First-principles data

formula & space group & system & functional & remark & result \\
\hline
Ni2Si & Pnma & interstitial B & RPBE + defect scattering theory & not checked against measurements & direction-averaged residual resistivity per atomic percent in the dilute limit 27.7 μΩ cm per at.% \\
polar orthorhombic Hf$_{0.5}$Zr$_{0.5}$O$_2$ (space group 29) with cation-site Gd at 18.8% and compensating O vacancies on 4.69% of the O sublattice & - & σ = 0, Hf$_{13}$Zr$_{13}$Gd$_6$O$_{61}$ SQS (one configuration), monodomain, direction 1 = longest axis, direction 3 = +P defined from the fluorite structure & r2SCAN+rVV10 & the polar phase is strongly distorted; a more distorted form of the stress-free polar phase is lower & clamped-ion piezoelectric constant e33 0.41 C/m²; e33, ionic part -0.81 C/m²; frozen-ion elastic constant C33 416 GPa \\
Si(100) 2×1 with both atoms of every dimer bearing one Cl & - & etch step (*Ge)SiCl3 → *GeCl + SiCl2(g) (SiCl2 leaving; once the site has reacted with 2 Cl2; Ge in place of three of the site's Si neighbours), periodic surface cell, 1.18 nm² in area & r2SCAN+rVV10 & this method missed its lab check on desorption; includes the strain of a crowded layer & ΔE$_r$ for forming the separated products 1.29 eV \\
gas-phase reaction [PbBr2]2 → 2 PbBr2 & - & - & a collision-limit estimate on PBE0-D3(BJ) & not checked against measurements & upper-bound log10 k(p→∞) at 200 °C, with k in s⁻¹ 5.4; upper-bound log10 k(p→∞) at 300 °C, with k in s⁻¹ 7.8; upper-bound log10 k(p→∞) at 400 °C, with k in s⁻¹ 9.5 \\
isolated O⁰–Cr⁰ atom pair & - & lowest-energy state found, zero impact parameter, as a function of c.m. collision energy & scalar-relativistic CCSD(T) & not checked against measurements & minimum interatomic separation R$_{min}$ in a collision at 1 eV 1.235 Å; minimum interatomic separation R$_{min}$ in a collision at 3 eV 1.190 Å; minimum interatomic separation R$_{min}$ in a collision at 10 eV 1.085 Å; minimum interatomic separation R$_{min}$ in a collision at 30 eV 0.928 Å; minimum interatomic separation R$_{min}$ in a collision at 100 eV 0.725 Å; minimum interatomic separation R$_{min}$ in a collision at 300 eV 0.553 Å \\
amorphous In-Ga-Zn oxide (In:Ga:Zn = 2:2:1) & - & O atom (bonded to 4 In at 2.07 to 2.32 Å), defect-free, quenched sample 4 & HSE06 on r2SCAN geometries & such values missed their lab check; a learned potential made the glass & NQCC C_Q for ¹⁷O 3.27 MHz \\
wurtzite ZnO & P63mc & Sc on Zn's site, charge +1, no free-carrier scattering, 1e20 defects/cm³, averaged over directions & HSE06 (partly with r2SCAN force constants) + T-matrix and Boltzmann transport & the same calculation in r2SCAN missed its lab check on dopants that give free carriers; the defect's scattering is probably a little low & lattice thermal conductivity suppression (1 − κ$_L$/κ$_L$,0) at 300 K 12 %; thermal resistivity increment ΔW (300 K) 2.6 m K/kW \\
SiClI$_3$(ads) → SiClI$_2$(ads) + I(ads) on NiSi(111) with mixed Ni/Si termination & - & - & harmonic transition-state theory on RPBE//rev-vdW-DF2 & the saddle is mainly another motion than the bond's breaking & common logarithm of the rate constant of the back reaction in s⁻¹ per site, at 300 °C and unit coverages -3.1; log10 of the reactive sticking coefficient at 300 °C -9.6 \\
wurtzite AlN with B on 8.33% of the cation sites & - & (0001) film at +2% biaxial strain, one quasi-random Al44B4N48 cell & DFT-PBEsol & the same calculation in r2SCAN+rVV10 missed its lab check & ε$_∞$ perpendicular to c 4.69; ε$_∞$,∥ 4.86 \\
thermal ALD of CoSi$_2$ on Si-terminated CoSi$_2$(111) using Co(acac)2 followed by SiHCl$_3$ and then H$_2$ & - & doses: 10 Pa for 2 s then 100 Pa for 10 s then 100 Pa for 10 s, with 5 s purges, acac: acetylacetonate & a mean-field microkinetic model on rev-vdW-DF2 (worse than guessing on published processes) & this model missed its lab check; growth from the precursor alone may be false; the model has no sink for the precursor's carbon, so any that stays limits growth; some by-products' volatility is assumed; saturation is unsure, as dense layers rebuild the surface; self-limited growth, with solid SiO2 favoured & net growth per cycle (GPC) of Co at 300 °C 0.23 atoms/nm²; net growth per cycle (GPC) of Si at 300 °C 0.45 atoms/nm² \\
low-density amorphous InGaZnO$_4$ (5.53 g/cm³) & - & In atom (bonded to 5 O at 2.06 to 2.25 Å), defect-free, melt-quenched sample 7 & r2SCAN with semicore states & such values missed their lab check, which had only other elements; a learned potential made the glass & ¹¹⁵In C_Q 154 MHz \\
gaseous Al(iBu)Cl2 & - & name: dichloro(isobutyl)aluminium & binary-encounter-Bethe (BEB) theory on Hartree-Fock orbitals with an ωB97M-V threshold & not checked against measurements & peak electron-impact total ionization cross section (TICS) 19.0 Å²; electron energy at the ionization cross section maximum 72 eV \\
zinc-blende gallium phosphide & - & point defect W$_{Ga}$, ground-state configuration in each charge state & DFT-HSE06 & not checked against measurements & ε(+1/0) − E$_v$ 1.07 eV; shift per unit pressure of the (+1/0) defect level measured from the valence band edge, E$_T$ − E$_V$ -14 meV/GPa; ∂(E$_{CBM}$ − ε(+1/0))/∂P -6 meV/GPa \\
gaseous Co(acac) & - & name: (acetylacetonato)cobalt & ωB97M-V//ωB97X-D3(BJ) & - & positive-ion energy change on relaxing from the neutral's geometry -0.18 eV; ΔE for anion relaxation from the neutral equilibrium structure -0.19 eV \\
Σ75 (7-51)[11-2] symmetric tilt grain boundary in rock-salt MgO & - & - & DFT-r2SCAN & - & smallest Mg-Mg interatomic spacing 2.57 Å; smallest Mg-O interatomic separation 1.88 Å; smallest O-O interatomic spacing 2.78 Å \\
gas-phase dissociative ionization e⁻ + GeMe(OH) → Ge(OH)⁺ + CH3 + 2 e⁻ & - & - & B2GP-PLYP-D3(BJ)//ωB97X-D3(BJ) & not checked against measurements & reaction threshold energy from thermochemistry at 0 K 9.55 eV \\
superlattice built from repeated rutile TiO$_2$/GeO$_2$ (100) bilayers & - & alternating 1 and 1 cation planes, zero stress & DFT-PBEsol & not checked against measurements & energy above the phase-separated mixture of 0.5 rutile TiO$_2$ and 0.5 rutile GeO$_2$ 9.0 meV per formula unit \\
methylated amorphous SiO$_2$ with 2.8 × 10¹⁴ Si-CH$_3$/cm² and 1.4 × 10¹⁴ OH/cm² (SiOCH model) & - & reaction [C4H12NSi]* + Ru(chd)(CO)3 → [C4H12NSi]Ru(chd)(CO)2* + CO (Ru(chd)(CO)3 = tricarbonyl(1,3-cyclohexadiene)ruthenium) at a full inhibitor layer of bis(dimethylamino)dimethylsilane (bound by SiMe2(NMe2)2 + H* → SiC4H12N* + C2H7N; 0.7 per nm²), 1.45 nm² of surface per supercell & ωB97M-V//r2SCAN+rVV10 & not checked against measurements; one patch of a glass that a learned potential made; the slab may have a lower form & ΔE$_{rxn}$ (separated reactants → adsorbed products) 0.30 eV; energy of the separated products relative to the separated reactants 0.45 eV \\
an isolated pair of neutral Zr and Os atoms & - & lowest electronic state found, relative to the separate atoms & scalar-relativistic PBE0 & not checked against measurements; lacks spin-orbit coupling, which matters here & interaction energy at a separation of 1.8 Å -3.842 eV; interaction energy at a separation of 2 Å -5.289 eV \\
(3OH + H$_2$O)/AlN(0001) with one adsorbate on each top-layer Al & - & surface N atom (bonded to 4 Al; 2.4 Å below the surface's top heavy atom; one of 12 alike) & PBEsol ΔSCF on r2SCAN+rVV10 geometries & its lab check passed, but had no case like this; the slab has an unscreened polarization field; the surface is metastable, as it has a lower form & N 1s core-electron binding energy (CEBE) relative to vacuum after calibration to a single measured line 401.75 eV \\
elementary step SiH$_3$Br* → SiH$_3$* + Br* on the Si termination of C54-TiSi$_2$(111) at 17.6 nm⁻² Si precoverage & - & slab area 1.36 × 10⁻¹⁴ cm² per cell & harmonic transition-state theory on RPBE//rev-vdW-DF2 & the surface itself rearranges; the layer rearranges into a lower form than its reference; the layer has a lower arrangement that the search missed; counts from the reactant's rearranged layer; the search may have missed a lower arrangement of the layer; the reactant is unbound in this method, so this means little & log10(k$_1$/s⁻¹), forward step, T = 200 °C 5.7; log10(k$_1$/s⁻¹), forward step, T = 300 °C 6.8; log10(k$_1$/s⁻¹), forward step, T = 400 °C 7.5 \\
tetragonal tin monoxide & - & point defect P$_{i}$ & r2SCAN+rVV10 with HSE06 band edges & a further charge may be stable; a lower state may be missing; this method missed its lab check & highest stable charge state 0.00 e; minimum stable charge state -1 e \\
clean Co(0001) & - & surface Co atom (bonded to 9 Co, and to 2 C of the adsorbate; 0.1 Å above the adsorbate-free surface's top heavy atom) beside the adsorbed product of the step aniline → NHPh* + H* (aniline dissociates at a bond to H), θ = 1.19 nm⁻² & PBEsol ΔSCF on r2SCAN+rVV10 geometries & its lab check passed, but had no case like this; the product may have lower forms; about the mean of a spin-split line & Co 2p3/2 core-level shift with respect to the substrate line -0.11 eV \\
a shorted capacitor of wurtzite Al0.67Sc0.33N (0001) between SrO-ended SrNbO3(001) electrodes & - & 8 cation planes thick, ordered alloy with zigzag chains of the rarer cation, cubic perovskite SrNbO3 strained to fit the film, abrupt single-domain model, at the interface that the polarization points toward & r2SCAN+rVV10 & not checked against measurements; an electrode reconstructed & areal density of N(film)–Sr(electrode) contacts 6.0 per nm²; minimum N(film)–Sr(electrode) interatomic distance d$_{min}$ 2.82 Å; average length of interfacial contacts between N atoms of the film and Sr atoms of the electrode 3.02 Å; areal density of Al(film)–Sr(electrode) contacts 12.1 per nm²; minimum Al(film)–Sr(electrode) interatomic distance d$_{min}$ 3.07 Å; average length of interfacial contacts between Al atoms of the film and Sr atoms of the electrode 3.32 Å \\